First-principles data

Compound	Space group	System	Method	Remark	Result
ZnRa$_2$SeO$_6$	Fm$\bar{3}$m, #225	-	HSE06 hybrid DFT	-	lowest optical phonon frequency at Γ (imaginary shown as negative) 59.55 1/cm
Mn$_5$Ge	P$\bar{3}$m1, #164	-	PET-OMat-S (machine-learned potential)	-	lowest optical phonon frequency at Γ (imaginary shown as negative) 160.6 1/cm
Cu$_3$Pd$_4$	R3, #146	-	SevenNet-0 (machine-learned potential)	-	lowest optical phonon frequency at Γ (imaginary shown as negative) 81.41 1/cm
Cd3ZnSeTe3	Pmm2	-	DFT (PBEsol)	-	lowest optical phonon frequency at Γ (imaginary shown as negative) 34.92 1/cm
ZrGeO4	Cmmm	-	DFT (PBEsol)	-	lowest optical phonon frequency at Γ (imaginary shown as negative) 122.7 1/cm; average ε$_∞$ 4.934; long-wavelength index of refraction (isotropic average) 2.221
V$_4$GePN$_2$	P$\bar{6}$m2, #187	-	PET-OMat-S (machine-learned potential)	-	lowest optical phonon frequency at Γ (imaginary shown as negative) 113.4 1/cm
Ga3Al2As4Sb	R3m	on the lattice of Ga3Al2P4Sb	r2SCAN meta-GGA	-	lowest optical phonon frequency at Γ (imaginary shown as negative) 36.73 1/cm
AgRbS	P6$_3$/mmc, #194	-	DFT (PBEsol)	-	lowest optical phonon frequency at Γ (imaginary shown as negative) 49.98 1/cm
RbCl$_2$F	P4/mmm, #123	-0.5% uniaxial strain along [100]	vdW-DF-C09	-	lowest optical phonon frequency at Γ (imaginary shown as negative) 52.91 1/cm
Zn$_4$YSr	Immm, #71	-	HISS	-	lowest optical phonon frequency at Γ (imaginary shown as negative) -39.60 1/cm
Pt5Au	P4/mmm	+1.2% biaxial strain in the (001) plane	HSE06 hybrid DFT	-	lowest optical phonon frequency at Γ (imaginary shown as negative) 36.71 1/cm
Zn$_3$Mg$_2$S$_4$Te	R3m, #160	+1.5% biaxial strain in the (0001) plane	DFT (PBEsol)	-	lowest optical phonon frequency at Γ (imaginary shown as negative) 26.55 1/cm
LaCsS$_2$	R3m, #160	-	r2SCAN meta-GGA	-	lowest optical phonon frequency at Γ (imaginary shown as negative) 51.06 1/cm; mean phonon thermal conductivity κ$_{ph}$ at a temperature of 300 K 2.712 W/m·K; phonon thermal conductivity perpendicular to the c-axis at 300 K 3.323 W/m·K; κ$_L$,c(300 K) 1.491 W/m·K; orientation-averaged phonon thermal conductivity at 300 K for isotopically pure material 2.716 W/m·K
Pb2ZnSe2Te	P-3m1	-	DFT-LDA	-	lowest optical phonon frequency at Γ (imaginary shown as negative) -35.75 1/cm
Pt$_2$NbTa	C2/m, #12	-	DFT (PBEsol)	-	lowest optical phonon frequency at Γ (imaginary shown as negative) 79.93 1/cm
SnGeS$_4$	I$\bar{4}$, #82	+4.5% biaxial strain in the (100) plane, other dimensions held	DFT (PBEsol)	-	lowest optical phonon frequency at Γ (imaginary shown as negative) 65.64 1/cm
Mn$_2$SrAs$_2$	P$\bar{3}$m1, #164	-	HSE06 hybrid DFT	not the ground state; doubtful: it relaxed to a cell whose proportions differ from the given one's by over 8%	lowest optical phonon frequency at Γ (imaginary shown as negative) 90.98 1/cm
LaSe$_2$ (lanthanum diselenide)	C2/m, #12	-	WC	-	lowest optical phonon frequency at Γ (imaginary shown as negative) 54.67 1/cm
In$_7$NP$_6$	I$\bar{4}$m2, #119	-	HSE06 hybrid DFT	-	lowest optical phonon frequency at Γ (imaginary shown as negative) 43.53 1/cm
Rh$_2$SrAs$_2$	I4/mmm, #139	+3.6% uniaxial strain along [001], other dimensions held	r2SCAN meta-GGA	-	lowest optical phonon frequency at Γ (imaginary shown as negative) 82.75 1/cm
Ga$_4$P$_2$AsSb	P3m1, #156	-	DFT (PBEsol)	-	lowest optical phonon frequency at Γ (imaginary shown as negative) 40.26 1/cm
YPtP	P-6m2	-	r2SCAN meta-GGA	-	lowest optical phonon frequency at Γ (imaginary shown as negative) 63.96 1/cm
In4GaAlN6 (indium gallium aluminum nitride)	P3m1	-	DFT (PBEsol)	-	lowest optical phonon frequency at Γ (imaginary shown as negative) 50.54 1/cm; mean phonon thermal conductivity κ$_{ph}$ at a temperature of 300 K 53.27 W/m·K; phonon thermal conductivity perpendicular to the c-axis at 300 K 61.42 W/m·K; orientation-averaged phonon thermal conductivity at 300 K for isotopically pure material 54.05 W/m·K
InAl5As4Sb2	P3m1	-	r2SCAN meta-GGA	-	lowest optical phonon frequency at Γ (imaginary shown as negative) 30.23 1/cm; mean phonon thermal conductivity κ$_{ph}$ at a temperature of 300 K 16.01 W/m·K; phonon thermal conductivity perpendicular to the c-axis at 300 K 21.51 W/m·K; orientation-averaged phonon thermal conductivity at 300 K for isotopically pure material 16.07 W/m·K
Cd$_3$Hg$_2$S$_4$Se	R3m, #160	-	Stillinger-Weber (force field)	-	lowest optical phonon frequency at Γ (imaginary shown as negative) 38.47 1/cm
ZnPbO$_2$	Pnma, #62	at 8 GPa	PET-OMat-S (machine-learned potential)	-	lowest optical phonon frequency at Γ (imaginary shown as negative) 23.72 1/cm
La4RuCu	Cmmm	-	DFT (PBEsol)	-	lowest optical phonon frequency at Γ (imaginary shown as negative) -28.33 1/cm
GaYGe$_2$	P4/mmm, #123	-	DFT-LDA	-	lowest optical phonon frequency at Γ (imaginary shown as negative) 34.42 1/cm
ZnSe (zinc monoselenide)	P3m1, #156	+2% biaxial strain in the (0001) plane	DFT (PBEsol)	-	lowest optical phonon frequency at Γ (imaginary shown as negative) 25.62 1/cm
Cd$_8$S$_6$TeSe	Pm, #6	on the lattice of Hg8S6TeSe	MACE-MPA-0 (machine-learned potential)	-	lowest optical phonon frequency at Γ (imaginary shown as negative) 37.49 1/cm
NbAuIn2	P4/mmm	-	MACE-MPA-0 (machine-learned potential)	-	lowest optical phonon frequency at Γ (imaginary shown as negative) 69.47 1/cm
Mo$_3$WZr$_2$	R$\bar{3}$m, #166	-	HSE06 hybrid DFT	-	lowest optical phonon frequency at Γ (imaginary shown as negative) 160.3 1/cm